At the r²SCAN+rVV10 level, CdO16Sb8Zn3 [P2] shows a net magnetic moment of 0.00 μB per atom.
At the HSE06 level, AlBePTe [R3m] shows a net magnetic moment of 0.00 μB per atom.
According to r2SCAN, In5S6 [P-3m1] has a net magnetic moment of 0.00 μB per atom.
At the r²SCAN+rVV10 level, NaAl3(N3)N3 [Pmn21] shows a net magnetic moment of 0.00 μB per atom.
According to r2SCAN, Cd2Mg8S9Se [P3m1] has a net magnetic moment of 0.00 μB per atom.
According to r2SCAN, Al8Hf3N12 [P31m] has a net magnetic moment of 0.00 μB per atom.
According to r2SCAN, La7Mg2N8 [P63/mmc] has a net magnetic moment of 0.00 μB per atom.
At the r2SCAN level, LaMgPt [P-62m] shows a net magnetic moment of 0.00 μB per atom.